When Au on Si's site in beta-Si3N4 (P63/m) (charge +1, spin 1, about C1 symmetry, nucleus: N with 2 Si at 1.76 to 1.77 Å and 1 Au at 1.94 Å, with the most spin) is calculated with r2SCAN on HSE06 geometries (remark: the sign means little, as η is near 1), the ¹⁴N quadrupole coupling constant e²qQ/h is -1.65 MHz.